Simulation summary

Hf3Co4Ni2Si6 (F222) by r²SCAN (remark: doubtful: it includes the strain energy of another functional's geometry) → ΔE$_f$ -0.7 eV per atom